* InTeI (P21/c, no. 14), ultrathin sheet, 1-layer: HSE06@PBE IP 6.23 eV
* geikielite (MgTiO3), (11-20) slab, film thickness 10.2 Å: DFT-PBEsol (remark: doubtful: it includes the strain energy of another functional's geometry) surface energy per unit area 1.52 J m⁻²